{"compound": "gas-phase reaction CH3CH(OH)CH2NCH2 → CH3CHCHNCH2 + H2O", "method": "RPBE//PBE0-D3(BJ)", "remark": "the same calculation in ωB97M-V missed its lab check on main-group barriers", "activation enthalpy at 298 K (one step) [kJ/mol]": 213.6}
{"compound": "gas-phase reaction CH3CH2OH + Si(NH2)4 → NH3 + Si(NH2)3(OCH2CH3)", "system": "second reactant: a molecular model of an amino group; surface modeled: silicon nitride", "method": "r2SCAN-D4//ωB97X-D3(BJ)", "remark": "not checked against measurements", "activation enthalpy at 298 K (from separated reactants, singlet path) [kJ/mol]": 51.3}
{"compound": "the gas-phase reaction Al(N(CH3)2)2Cp → Al(CH3NCH2)Cp + HN(CH3)2", "method": "CCSD(T)//PBE0-D3(BJ)", "remark": "the same calculation in ωB97M-V missed its lab check on main-group barriers; the saddle lies below the separated products", "activation enthalpy at 298 K (one step) [kJ/mol]": 217.2}
{"compound": "gas-phase reaction GaH2(NMe2) → GaH3 + MeN=CH2", "method": "ωB97M(2)//PBE0-D3(BJ)", "remark": "not checked against measurements", "activation enthalpy at 298 K (one step) [kJ/mol]": 165.6}
{"compound": "gas-phase abstraction from MoCl₄ by atomic hydrogen to form MoCl₃ and HCl", "method": "CCSD(T)//ωB97X-D3(BJ)", "remark": "the same calculation in ωB97M-V missed its lab check on activation energies; its basis overbinds saddles with such heavy atoms, so the barrier is probably too low", "activation enthalpy at 298 K (from separated reactants, quartet path) [kJ/mol]": -8.5}
{"compound": "gas-phase reaction SbH2(SMe) → SbH + MeSH", "method": "CCSD(T)//PBE0-D3(BJ)", "remark": "not checked against measurements; the products need a change of spin", "activation enthalpy at 298 K (one step) [kJ/mol]": 153.2}
{"compound": "gas-phase reaction MoOF4 + Si(OH)3(Si(OH)3) → MoO(Si(OH)3)F3 + SiF(OH)3", "system": "second reactant: a molecular model of an oxygen vacancy, which is an Si-Si bond; surface modeled: silica", "method": "PW6B95-D3(BJ)//ωB97X-D3(BJ) (ωB97X-V for some structures)", "remark": "not checked against measurements; another of the model's groups binds in the highest saddle, which may lie too low", "activation enthalpy at 298 K (from separated reactants, singlet path) [kJ/mol]": 48.1}
{"compound": "gas-phase abstraction Ru(cymene)(tmm) + H → Ru(cyclo[C(CH(CH2)(CH3))CHCHC(CH3)CHCH])(tmm) + H2", "system": "cymene: p-cymene, tmm: trimethylenemethane", "method": "PW6B95-D3(BJ)//ωB97X-D3(BJ)", "remark": "the same calculation in ωB97M-V missed its lab check on activation energies", "activation enthalpy at 298 K (from separated reactants, doublet path) [kJ/mol]": 29.2}
{"compound": "the gas-phase reaction Si(CH3)3(OCH3) + SiF(OSiH3)3 → SiF(CH3)3 + Si(OCH3)(OSiH3)3", "system": "second reactant: a molecular model of a fluoride; surface modeled: silica", "method": "PBE0-D3(BJ)//ωB97X-D3(BJ)", "remark": "not checked against measurements", "activation enthalpy at 298 K (from separated reactants, singlet path) [kJ/mol]": 92.4}
{"compound": "gas-phase reaction SiCl3(CH2CH2CH3) + SiH3OH → SiCl2(OSiH3)(CH2CH2CH3) + HCl", "system": "second reactant: a molecular model of a lone silanol, in its smallest model; surface modeled: silica", "method": "CCSD(T)//ωB97X-D3(BJ)", "remark": "not checked against measurements; part of the path wasn't followed, so the barrier may be higher", "activation enthalpy at 298 K (from separated reactants, singlet path) [kJ/mol]": 65.8}
{"compound": "gas-phase reaction TaF4(NEt2) → TaHF4 + EtN=CHMe", "method": "CCSD(T)//PBE0-D3(BJ)", "remark": "not checked against measurements; the saddle lies below the separated products", "activation enthalpy at 298 K (one step) [kJ/mol]": 171.3}
{"compound": "gas-phase reaction NbHCl4 → NbCl3 + HCl", "method": "CCSD(T)//ωB97M-V", "remark": "not checked against measurements; the products need a change of spin", "activation enthalpy at 298 K (one step) [kJ/mol]": 185.2}
{"compound": "the gas-phase reaction InH2(hmds) → InH + SiMe3(NHSiMe3)", "system": "hmds: bis(trimethylsilyl)amido", "method": "r2SCAN-D4//PBE0-D3(BJ)", "remark": "not checked against measurements", "activation enthalpy at 298 K (one step) [kJ/mol]": 165.5}
{"compound": "gas-phase reaction SiCl(CH3)3 + Si(O)(OSiH3)3 → SiCl(CH2)(CH3)2 + Si(OH)(OSiH3)3", "system": "second reactant: a molecular model of a non-bridging oxygen, which is an Si-O radical; surface modeled: silica", "method": "ωB97M-V//ωB97X-D3(BJ)", "remark": "not checked against measurements", "activation enthalpy at 298 K (from separated reactants, doublet path) [kJ/mol]": -16.3}
{"compound": "the gas-phase reaction InCl2(NHEt) → InHCl2 + HN=CHMe", "method": "ωB97M-V//PBE0-D3(BJ)", "remark": "not checked against measurements", "activation enthalpy at 298 K (one step) [kJ/mol]": 145.3, "Gibbs energy of activation at 298 K and 1 bar (one step) [kJ/mol]": 149, "Gibbs energy of activation at 500 K and 1 bar (one step) [kJ/mol]": 150, "Gibbs energy of activation at 700 K and 1 bar (one step) [kJ/mol]": 151}
{"compound": "gas-phase reaction Al(N(CH3)2)(CH3)2 → AlH(CH3)2 + CH3NCH2", "method": "rev-vdW-DF2//PBE0-D3(BJ)", "remark": "the same calculation in ωB97M-V missed its lab check on main-group barriers; the saddle lies below the separated products", "activation enthalpy at 298 K (one step) [kJ/mol]": 141.1}